Compound; Case; Functional; Remark; Result
hydroxylated monoclinic HfO₂(001) surface bearing 7.6 bridging OH per nm²; "reaction O-H* + O-ZnEt* → (O)2Zn* + C2H6 (later ligand exchange; following O-H* + ZnEt2 → O-ZnEt* + C2H6; the grafted Zn is bonded to two O and one OH of the surface), 1.06 nm² cell"; r2SCAN+rVV10; charges from the smooth valence density; "Bader charge of the reacting O atom at the transition state -1.27 e; Bader charge of the reacting H atom at the transition state 0.40 e; Bader charge of the reacting Zn atom at the transition state 1.18 e; Bader charge of the reacting C atom at the transition state -0.33 e"
bare α-Al2O3(0001); reaction SiH(NMe2)3 → SiH(NMe2)2* + NMe2* (dissociative adsorption), 1.37 nm² cell; r2SCAN+rVV10; charges from the smooth valence density; "Bader charge of the reacting O atom at the transition state -1.61 e; Bader charge of the reacting Al atom at the transition state 2.46 e; Bader charge of the reacting Si atom at the transition state 2.88 e; Bader charge of the reacting N atom at the transition state -1.55 e"
amorphous SiO₂ with an areal fluorine density of 4.1 atoms/nm²; "etch step (*O)SiF3 + HCl(g) → *OH + SiClF3(g) (HCl breaking the last Si-O back bond; once the site has reacted with 2 HF), at the Si that starts bonded to F at 1.56, F at 1.57, F at 1.57 and O at 1.60 Å, whose 1.60 Å bond breaks, 1.45 nm² cell"; r2SCAN+rVV10; "one patch of a glass that a learned potential made; one site of one small amorphous model; the surface is metastable, as it has a lower form; charges from the smooth valence density"; "Bader charge of the reacting O atom at the transition state -1.55 e; Bader charge of the reacting Si atom at the transition state 3.24 e; Bader charge of the reacting Cl atom at the transition state -0.57 e; Bader charge of the reacting H atom at the transition state 0.55 e"